With DD-r2SCAN, we obtain for Si on Hf's site next to a vacancy of O in monoclinic HfO2 (P21/c) (on the O site with 3 Hf neighbours at a mean 2.08 Å, net spin 0 μB at charge 0 and 1 μB at charge -1) (remark: the host also self-traps holes; such values missed their lab check) a vertical photoluminescence energy for hole capture at charge -1 of 3.75 eV. Calculations on the reaction SiH2Cl* → SiH2* + Cl* (decomposition of an adsorbed fragment; the group's Cl moves to a surface Si atom that is three or more bonds from its site, and its Si atom bonds to a surface Si atom that is two bonds from its site) at the two atoms of one dimer (Si-SiH2Cl and Si-Cl) on otherwise clean Si(001)-2×1, with one P atom in the nearest like top site that isn't bonded to the site (2.36 nm² cell) with r2SCAN+rVV10 (remark: the reference surface relaxed to a lower form) yield a ZPE correction to E_a of -0.02 eV. With ωB97M-V/SMD//B3LYP-D4 with no outer waters, we obtain for aqueous [Fe(C2H3O2)3(H2O)3] (octahedral, sextet, ligand bound by 3 carboxyl O; ligand, in any protonation state: acetate) a Fe IAO atomic charge of 1.93 e, a mean intrinsic atomic orbital charge per acetate ligand of -0.66 e, a mean net charge per inner-sphere water molecule in the intrinsic atomic orbital basis of 0.02 e, a most positive H atomic charge (IAO) of 0.431 e and an electron spin population at the iron centre of 4.35. With DFT (r2SCAN), we obtain for interstitial Ar in RhSi (No. 62) (another low-energy configuration, substitutional Ar on the Si sublattice with the ejected Si left off-lattice, Ar with 6 Rh and 1 Si neighbors and 0.51 Å from the closest Si site of the perfect crystal) (remark: rough, from a coarse k-mesh) a V_rel of 25.4 Å3. Calculations on H3PO4-facilitated water attack on cluster-modeled SiCN (Si(NH2)3-NHSi(CH3)3) with Si-N bond rupture in an aqueous medium (plus 3 explicit H2O, etchant conc. 1 M, proceeding associatively on a path other than the lowest found) with ωB97M-V/C-PCM//B3LYP-D4 (remark: this method missed its lab check; rough, as a constrained structure stands in for a saddle; ωB97M-V's Si-N barriers are far below those from measured etch rates) yield a ΔG‡ at 25 °C (maximum rise in G from the reactants or any prior minimum) of 43.4 kJ mol⁻¹. With LDA on r2SCAN+rVV10 geometries, we obtain for an MFM capacitor at V = 0 (film: Pca21 Hf0.5Zr0.5O2 (001), both electrodes: TiN (111) with Ti termination) (abrupt monodomain MFM stack, ordered alloy of 8 cation layers, rs-TiN strained to the ferroelectric's lattice, P with respect to cubic fluorite) (remark: not checked against measurements; the film became distorted at an interface) an E_⊥ in the film (normal to the film plane, negative if opposing P) of -2.6 MV/cm. With LC-ωPBE-D3(BJ)/SMD//B3LYP-D4 with no outer waters, we obtain for the aqueous conversion of [ReO3(C2H4O2)(OH)] (distorted trigonal bipyramidal, singlet, ligand bound by 1 carboxyl O, protonated at carboxyl O) to [ReO3(C2H3O2)] (trigonal bipyramidal, singlet, ligand bound by 2 carboxyl O) (balanced by liquid water; ligand, in any protonation state: acetate) (remark: not checked against measurements) a standard Gibbs free energy change at 25 °C of 10.1 kJ mol⁻¹. With ωB97X-D3(BJ), we obtain for the exit-channel complex of the protolysis GaClF2(g) + HCl(g) → GaCl2F(g) + HF(g) (total electron spin 0) a r(Ga–F) of the scissile bond of 2.18 Å, a MBO of the Ga–F bond that breaks in the reaction of 0.26, a r(H–Cl) of the scissile bond of 2.58 Å, a MBO of the H–Cl bond that breaks in the reaction of 0.04, a gallium–chlorine distance for the bond that the reaction forms of 2.14 Å and a Mayer bond index of the Ga-Cl bond that the reaction creates of 1.07.